Task: estimate the DFT (PBE) result for CeB₂S in No. 123.
Answer: formation energy -0.97 eV/atom

Q: What does DFT (r2SCAN) give for KLi3Br4 in Pmn21?
A: The formation energy is -1.76 eV/atom.

Q: What does DFT (r2SCAN) give for NaRhGe in No. 129?
A: The formation energy is -0.53 eV/atom.

Q: What does r²SCAN+rVV10 give for RbF·H₂O in No. 64?
A: The formation energy is -1.81 eV/atom.

Task: estimate the r²SCAN+rVV10 result for NaF₂ in No. 2.
Answer: formation energy -2.01 eV/atom

Q: What does HSEsol give for CsNa₂Zn₃Sb₃ in No. 187?
A: The formation energy is -0.37 eV/atom.

Q: What does DFT (r2SCAN) give for CsErO(OH)₂ in No. 36?
A: The formation energy is -2.16 eV/atom.

Q: What does r²SCAN+rVV10 give for BaCu₂ZrSe₄ in No. 12?
A: The formation energy is -1.29 eV/atom.

Task: estimate the DFT (r2SCAN) result for Li₂CdSiSe₂S₂ in No. 31.
Answer: formation energy -1.06 eV/atom

Task: estimate the DFT (r2SCAN) result for Heusler LuAu₂In.
Answer: formation energy -0.73 eV/atom

Q: What does r²SCAN+rVV10 give for KBiTe2 in I4/mcm?
A: The formation energy is -0.62 eV/atom.

Q: What does hybrid DFT (HSE06) give for β-Li₃TaO₄?
A: The formation energy is -2.58 eV/atom.